Computed values

Task: estimate the RPBE result for Mg₃O₄Zn (No. 65).
Answer: cell volume per atom 10 Å³/atom